Calculated properties

| compound | symmetry | system | functional | remark | quadrupole interaction constant eQV_zz/h for zirconium-91 [MHz] | asymmetry parameter of the electric-field-gradient (EFG) tensor |
|---|---|---|---|---|---|---|
| monoclinic ZrO2 | P21/c | Ag on Zr's site, charge -2, spin 1/2, about C1 symmetry, nucleus: Zr with 7 O at 1.97 to 2.28 Å, 3.84 Å from the atom with the most spin | HSE06 hybrid DFT | not checked against measurements; the sign means little, as η is near 1 | 31.1 | 0.98 |